Within DFT (r2SCAN), a free-standing 0.57 nm thick (001) film of tantalum monophosphide (space group #109) (4-atomic-layer slab, asymmetrically terminated, topmost layer Ta) (remark: magnetic here, unlike the bulk, perhaps spuriously; functionals differ widely on its moments) is found to have an electronic density of states at the Fermi energy, N(E_F) of 0.438 states/(eV atom). Within PBEsol on rescaled r2SCAN geometries, a free-standing 3.1 nm thick (111) film of copper (space group #225) (15 layers of atoms, upper face decorated with ordered fluorine adatoms at an areal density of 9 nm⁻²) is found to have a DOS at E_F per conductor atom of 0.305 states/(eV atom). A free-standing 0.95 nm diameter [110] nanowire of PtAl (space group P213) (34 atoms per repeat, as Al17Pt17) was studied in PBEsol on rescaled r2SCAN geometries (remark: partly reconstructed from the ideal cut), where its electronic density of states at the Fermi energy, N(E_F) equals 0.251 states/(eV atom). Within r2SCAN on PBEsol geometries, randomly placed Al atoms on Mo sites in molybdenum (space group #229) (6.0 for every 100 atomic sites of the perfect crystal) is found to have an electronic density of states at the Fermi energy, N(E_F) of 0.51 states/(eV atom). Randomly placed C vacancies in titanium(IV) carbide (space group #225) (concentration 12% on the carbon sublattice, 5.8 per 100 sites overall) was studied in r2SCAN on PBEsol geometries, where its electronic density of states at the Fermi energy, N(E_F) equals 0.23 states/(eV atom). Randomly placed Si atoms on Pt sites in platinum monosilicide (space group #62) (concentration 24% on the platinum sublattice, 12.0 per 100 sites overall) was studied in DFT (PBEsol) (remark: the perfect host distorts too; the lattice partly rebuilt itself on relaxing; a cell changed shape, which a film might not allow; not fully relaxed), where its electronic density of states at the Fermi energy, N(E_F) equals 0.28 states/(eV atom). Within DFT (PBEsol), randomly placed Cl atoms on Ru sites in ruthenium monoaluminide (space group #221) (concentration 6% on the ruthenium sublattice, 2.8 per 100 sites overall) is found to have an electronic density of states at the Fermi energy, N(E_F) of 0.73 states/(eV atom). Within RPBE on rescaled r2SCAN geometries, a free-standing 0.73 nm diameter [0001] nanowire of osmium (space group #194) (13 atoms per unit cell) (remark: functionals differ widely on its moments) is found to have an electronic density of states at the Fermi energy, N(E_F) of 1.82 states/(eV atom). Within PBEsol on rescaled r2SCAN geometries, a free-standing 1.81 nm thick (110) film of moly disilicide (space group #139) (8 layers of atoms, upper face decorated with ordered oxygen adatoms at an areal density of 5.6 nm⁻²) is found to have a DOS at E_F per conductor atom of 0.280 states/(eV atom). Within DFT (r2SCAN), a free-standing 0.43 nm thick (100) film of trimolybdenum silicide (space group #223) (3 atomic layers thick, with two Mo/Si-terminated surfaces) (remark: magnetic here, unlike the bulk, perhaps spuriously) is found to have an electronic density of states at the Fermi energy, N(E_F) of 0.651 states/(eV atom). Antisite disorder in nickel disilicide (space group #225) (degree of long-range order η = 0.50, 1 for perfect order, 0 for a random alloy) was studied in DFT (PBEsol) (remark: a cell changed shape, which a film might not allow; not fully relaxed), where its electronic density of states at the Fermi energy, N(E_F) equals 0.34 states/(eV atom) and its E − E_perfect per atom equals 0.213 eV atom⁻¹. A free-standing 0.68 nm thick (110) film of WSi2 (space group I4/mmm) (3 atomic layers, with 5.6 Cl atoms/nm² adsorbed in an ordered layer on the top face) was studied in RPBE on rescaled r2SCAN geometries, where its DOS at E_F per conductor atom equals 0.741 states/(eV atom). Randomly placed Ta atoms on Si sites in TaSi2 (space group P6222) (5.8 per 100 lattice sites, or 9% of the Si sites) was studied in r2SCAN on PBEsol geometries, where its electronic density of states at the Fermi energy, N(E_F) equals 0.34 states/(eV atom). amorphous Cu65P35 (melt-quenched) was studied in LDA on PBEsol geometries (remark: a learned potential made the glass), where its Fermi-level density of states equals 0.32 states/(eV atom). Within DFT (PBEsol), randomly placed Ca vacancies in Al2Ca (space group #227) (concentration 18% on the calcium sublattice, 5.9 per 100 sites overall) is found to have an electronic density of states at the Fermi energy, N(E_F) of 0.59 states/(eV atom). Within RPBE on rescaled r2SCAN geometries, a free-standing 0.84 nm thick (001) film of nickel monosilicide (space group #62) (12-atomic-layer slab, Si-terminated on both sides, unrelaxed spacing of 0.59 Å to the subsurface Ni layer) (remark: a slightly lower magnetic state may exist) is found to have an electronic density of states at the Fermi energy, N(E_F) of 0.656 states/(eV atom). Within r2SCAN on PBEsol geometries, randomly placed Al atoms on Ta sites in Al3Ta (space group I4/mmm) (D022 structure, 6.2 per 100 lattice sites, or 25% of the Ta sites) is found to have an electronic density of states at the Fermi energy, N(E_F) of 0.27 states/(eV atom). A free-standing 1.48 nm diameter [110] nanowire of CuAl2 (space group I4/mcm) (102 atoms per repeat, as Al68Cu34) was studied in DFT (r2SCAN), where its electronic density of states at the Fermi energy, N(E_F) equals 0.410 states/(eV atom). FeSi2 in amorphous form (melt-quenched, begun with parallel moments) was studied in LDA on PBEsol geometries (remark: a learned potential made the glass), where its Fermi-level density of states equals 0.33 states/(eV atom) and its energy above the P4/mmm crystal equals 0.212 eV/atom. Within PBEsol on rescaled r2SCAN geometries, a free-standing 1.42 nm thick (111) film of scandium trialuminide (space group #221) (number of atomic layers N = 6) is found to have an electronic density of states at the Fermi energy, N(E_F) of 0.411 states/(eV atom). Within RPBE on rescaled r2SCAN geometries, a free-standing 2.41 nm thick (100) film of cobalt monosilicide (space group #198) (thickness 44 atomic layers, two mixed Co/Si surfaces, each cut 0.87 Å above the underlying Co/Si layer) (remark: functionals differ widely on its moments) is found to have an electronic density of states at the Fermi energy, N(E_F) of 0.374 states/(eV atom). Randomly placed Cl atoms on N sites in tantalum heminitride (space group #164) (concentration 9% on the nitrogen sublattice, 3.0 per 100 sites overall) was studied in r2SCAN on PBEsol geometries (remark: many defects may have changed form on relaxing), where its electronic density of states at the Fermi energy, N(E_F) equals 0.42 states/(eV atom). Within r2SCAN on PBEsol geometries, randomly placed interstitial H atoms in cobalt metal (space group #194) (3.1 for every 100 sites of the host lattice, starting from ferromagnetic order) (remark: this functional tends to overestimate metals' moments) is found to have an electronic density of states at the Fermi energy, N(E_F) of 0.71 states/(eV atom). Mo72N18O10 in amorphous form (liquid-quenched) was studied in r2SCAN on PBEsol geometries (remark: a learned potential made the glass), where its Fermi-level density of states equals 0.57 states/(eV atom).